## α-cristobalite SiO2(101) slab bearing 4.9 single silanols (≡Si-OH) per square nanometer of surface, band of the Si-O stretch of OH bonded to Si (mixed with the motion of the slab's own bonds; the higher in wavenumber of 2 such; one mode per cell) at the reacting site after the step O-Ru(C5H5)* + H2O → O-Ru(OH)* + CpH (earlier: RuCp2 binds at O-H and loses Cp as CpH), slab model with a cell area of 1.6 nm²
DFT-PBEsol results
remark: the product may have lower forms
average length of the bonds undergoing the stretching vibration: 1.601 Å